gas-phase reaction Zr(OMe)3(SMe) → Zr(OMe)3 + SMe by PBE0-D3(BJ) → Zr-S bond length to the leaving ligand in the reactant 2.464 Å, sum of Wiberg-Mayer bond orders to the leaving ligand 0.91, relaxed force constant of the breaking bond 177 N/m, q_Bader(leaving ligand) in the reactant -0.60 e, vertical electronic dissociation energy (unrelaxed fragments) 380 kJ/mol
the gas-phase reaction Zr(SMe)4 → Zr(SMe)3 + SMe by PBE0-D3(BJ) → Zr-S bond length to the leaving ligand in the reactant 2.428 Å, sum of Wiberg-Mayer bond orders to the leaving ligand 1.07, relaxed force constant of the breaking bond 188 N/m, q_Bader(leaving ligand) in the reactant -0.53 e, vertical electronic dissociation energy (unrelaxed fragments) 395 kJ/mol